DFT results

crystal & system & theory & remark & E$_v$(doped) − E$_v$(undoped) for the lowest sublevel of the split edge [eV] & spectral weight of the lowest sublevel of the split valence band edge [%] & energy of the second-lowest VBM-derived level in the doped crystal relative to the undoped VBM [eV] & spectral weight carried by the second-lowest component of the split valence band maximum [%] \\
\hline
4H-SiC (P63mc) with Mg on 6.25% of the C sites (3.0×10²¹ cm⁻³) & periodic array of neutral dopants, site beside 4 Si (quasi-cubic), at the undoped r2SCAN lattice, site symmetry 1, no spin-orbit coupling & HSE06 on r2SCAN geometries & not checked against measurements; the structure may be peculiar to so small a cell; another form is close in energy, and other methods may prefer it & -0.231 & 39 & -0.173 & 33 \\